Crystal; Theory; Remark; Eth (thermochemical, 0 K) [eV]
process SiClBr2(g) + e⁻ → SiClBr(g) + Br⁺(g) + 2e⁻; CCSD(T)//ωB97X-D3(BJ); not checked against measurements; 13.76